Formula  System  Functional  Remark  Initial-state gallium 1s core-electron binding energy minus its mean value in the film without defects [eV]  Initial-state gallium 1s core-electron binding energy minus that of the same atom without the defect [eV]
non-crystalline Ga-Zn oxide of metal composition Ga:Zn = 5:1  Ga atom (bonded to 5 O; 3.85 Å from the defect) at an O vacancy holding one H (charge +1; as H on metal; the missing O was bonded to 2 Ga and 1 Zn; nearest metals Ga at 2.0 Å, Ga at 2.0 Å, Zn at 2.6 Å, Ga at 3.1 Å and Ga at 3.3 Å)  r²SCAN  not checked against measurements; a learned potential made the glass; without the cell's charged background, about 0.2 eV higher per unit of positive charge; with the core hole its sign may differ  0.25  0.10